Simulation summary

## Fr1 Na2 P1 (Pmmn)
PET-MAD-S 1.6 (machine-learned potential) results
remark: without LO-TO splitting
highest zone-center phonon frequency: 225 cm-1

## Cd1 Mg1 Se4 Zn2 (Cm)
PET-OMat-S (machine-learned potential) results
remark: without LO-TO splitting
highest zone-center phonon frequency: 279 cm-1

## Fe6Pt5Ni (Immm)
DFT-PBEsol results
remark: without LO-TO splitting
highest zone-center phonon frequency: 259 cm-1

## Al1 Pt5 (Cmmm)
DFT-PBEsol results
remark: without LO-TO splitting
highest zone-center phonon frequency: 253 cm-1

## Fe2 Mn5 Ni3 (P4/mmm)
DFT-r2SCAN results
remark: doubtful: it relaxed to a cell whose proportions differ from the given one's by over 8%; without LO-TO splitting
highest zone-center phonon frequency: 293 cm-1

## Mo8 Ta2 W1 (C2/m)
EAM (force field) results
remark: without LO-TO splitting
highest zone-center phonon frequency: 255 cm-1

## MgCu2SiSe4 (I-42m)
PET-OMat-S (machine-learned potential) results
remark: without LO-TO splitting
highest zone-center phonon frequency: 396 cm-1

## Ca5As4P4 (C2/m)
DFT-PBEsol results
remark: without LO-TO splitting
highest zone-center phonon frequency: 458 cm-1